Simulation summary

low cristobalite (SiO2) | PBE | energy relative to the Cc structure: 0.16 meV/atom